[r²SCAN+rVV10] bare InP(110) surface, surface In atom (bonded to 3 P, and to S of the adsorbate; 0.4 Å below the adsorbate-free surface's top heavy atom) beside intact adsorbed EtSH, adsorbed at an areal density of 0.68/nm²: bond length In-P = 2.54 Å, bond length In-S (to the adsorbate) = 2.73 Å